DFT results

At the r2SCAN+U level, YMnO2(BO3) (space group P3c1) shows a calculated band-gap energy of 1.63 eV. At the r²SCAN level, CaMnTiN3 (space group C2/m) shows a density of 4.44 g/cm3, an energy relative to competing phases of 4 meV/atom and an atomisation energy per atom of 5.35 eV per atom. At the PBEsol+DMFT at 600 K with a fixed double counting level, CrFeAl10 (space group P312) (double counting: fixed, bands: pbesol, kelvin: 600) shows a magnetic-ion contribution to the states at the poorer edge of the DMFT gap (0 if there is no gap or a wide band sets it) of 0.00 %. At the r²SCAN level, Ba3RuP3 (space group P4/nmm) shows a formation enthalpy of -0.89 eV per atom.